First-principles data

[r2SCAN molecular dynamics] initially clean Si(100)-p(2×2) (asymmetric dimers) with 5.1 HCl/nm² added, recoil ejection of SiHCl from the surface, T = 0 K, supercell area 1.18 nm², one trajectory following a 6.046 eV outward normal recoil of the whole SiHCl species, with its Si atom 1.93 Å deeper than the topmost atom and 2 Si–Si bonds to the surface: normal translational energy of SiHCl at t = 291.97 fs = 0.14 eV